Computed values

## MoCl5 adsorbed on Mo(321) precovered with 7.2 Cl per nm², 1.11 nm² cell
r²SCAN+rVV10//rev-vdW-DF2 results
remark: the same calculation in rev-vdW-DF2 missed its lab check on clean surfaces; the layer rearranges into a higher form than its reference, and a lower one may exist; an adsorbed state may be short-lived; it may split as it lands
change in adsorption energy relative to the clean surface (positive = weaker binding): 4.41 eV

## O2 adsorbed on the Rh(111) surface precovered with 3.0 × 10^14 PF3/cm², 1.01 nm² surface supercell
r²SCAN+rVV10//rev-vdW-DF2 results
remark: the same calculation in rev-vdW-DF2 missed its lab check on clean surfaces; an adsorbed state may be short-lived; the slab's lower magnetic state isn't used
change in adsorption energy relative to the clean surface (positive = weaker binding): -0.01 eV

## O_ad on Cp/Ir(111) with a Cp surface density of 1.9 nm⁻², 1.61 nm² surface supercell
rev-vdW-DF2 results
remark: this method missed its lab check on clean surfaces; the layer has a lower arrangement that the search missed; the clean surface's cell may differ in width
change in adsorption energy relative to the clean surface (positive = weaker binding): 0.00 eV

## AlH(CH3)2 adsorbed on Al/Rh-terminated RhAl(110) precovered with 7.9 CH3 per nm², 1.01 nm² cell
optB88-vdW//rev-vdW-DF2 results
remark: the same calculation in rev-vdW-DF2 missed its lab check on clean surfaces; a bond is so stretched that an adsorbate may be little more than its pieces; it binds differently on the clean surface
change in adsorption energy relative to the clean surface (positive = weaker binding): 1.76 eV

## OOH adsorbed on the Ru(0001) surface precovered with 2.9 × 10^14 PF3/cm², 1.02 nm² surface supercell
optB88-vdW//rev-vdW-DF2 results
remark: the same calculation in rev-vdW-DF2 missed its lab check on clean surfaces; an adsorbed state may be short-lived; a bond is so stretched that an adsorbate may be little more than its pieces; includes a transfer of charge that depends on the cell, and is probably overstated
change in adsorption energy relative to the clean surface (positive = weaker binding): -0.03 eV

## Co(acac)3 adsorbed on Co/Si-terminated CoSi(100) precovered with 5.1 Cl per nm², 1.56 nm² cell, acac: acetylacetonate
RPBE//rev-vdW-DF2 results
remark: the same calculation in rev-vdW-DF2 missed its lab check on clean surfaces; it binds differently on the clean surface
change in adsorption energy relative to the clean surface (positive = weaker binding): -0.43 eV

## SiHI2 on the Si-terminated (112) surface of tetragonal WSi2 bearing 6.4 CH species per nm², 1.24 nm² surface supercell
RPBE//rev-vdW-DF2 results
remark: the same calculation in rev-vdW-DF2 missed its lab check on clean surfaces; the surface itself rearranges; the layer rearranges into a higher form than its reference, and a lower one may exist; an adsorbed state may be short-lived
change in adsorption energy relative to the clean surface (positive = weaker binding): 0.41 eV

## Ru(acac)3 adsorbed on Al-terminated RuAl(100) precovered with 14.9 Al per nm², 1.61 nm² cell, acac: acetylacetonate
rev-vdW-DF2 results
remark: this method missed its lab check on clean surfaces; the layer is metastable; it binds differently on the clean surface
change in adsorption energy relative to the clean surface (positive = weaker binding): -0.41 eV

## SiH2Cl2 adsorbed on Si-terminated Mo3Si(110) precovered with 5.9 I per nm², 1.35 nm² cell
r²SCAN+rVV10//rev-vdW-DF2 results
remark: the same calculation in rev-vdW-DF2 missed its lab check on clean surfaces; an adsorbed state may be short-lived; it binds differently on the clean surface
change in adsorption energy relative to the clean surface (positive = weaker binding): 1.38 eV

## SiH3N(CH3)2 adsorbed on Si-terminated tetragonal MoSi2(112) precovered with 3.6 (Cp) per nm², 1.65 nm² cell
rev-vdW-DF2 results
remark: this method missed its lab check on clean surfaces; the search may have missed a lower arrangement of the layer; the clean surface's cell may differ in width; it binds differently on the clean surface
change in adsorption energy relative to the clean surface (positive = weaker binding): 0.89 eV